Simulation summary

| formula | space group | case | theory | result |
|---|---|---|---|---|
| tetragonal HfBaN2(100) slab | #129 | outermost layer HfBaN2, subsurface HfBaN2 | r²SCAN | surface energy 1.17 J/m² |
| bixbyite Sc2O3 | - | Sc self-interstitial (Sc_i) | r2SCAN with HSE06 band edges | transition level above valence band (0/-1) 5.21 eV; transition level below conduction band (0/-1) 0.48 eV |
| rhombohedral AlPdBa2 | #160 | - | r2SCAN+rVV10 | nearest neighbours (Pd–Al) 2.58 Å; nearest neighbours (Ba–Al) 3.43 Å; nearest neighbours (Ba–Pd) 3.44 Å |
| post-perovskite MgGeO3(011) slab | - | outermost layer O, subsurface O and O, from the bulk band edges | HSE | electron affinity 4.75 eV |